First-principles data

As substituting for Si at the Σ3 (112)[1-10] symmetric tilt grain boundary in diamond-cubic Si, substituting for Si 3.2 Å from the boundary plane, charge +1, one solute atom per 1.45 nm² / DFT-r2SCAN (remark: not checked against measurements; no finite-size charge correction) / solute segregation energy, referenced to a substitutional site in bulk Si (negative values favour segregation): -0.07 eV